Calculated properties

[r²SCAN] Co3FeS4 [P-43m]: Pugh ratio (K/G) = 1.51, longitudinal wave speed cL = 4.52 km s⁻¹, shear wave velocity = 2.68 km s⁻¹, average sound velocity = 2.97 km s⁻¹, ΘD = 336 K, minimum phonon thermal conductivity = 0.80 W m⁻¹ K⁻¹